Within HSE06, Al on Ga's site near the interface of Al2O3 on GaN(0001) (3.5 Å into the GaN from interface 1, the Ga face, (0001), of GaN against Al2O3, at a site bonded to 4 N) (remark: one site in one model; shallow levels aren't counted) is found to have a stable charge from the valence band maximum to the conduction band minimum of GaN of 0.00 e.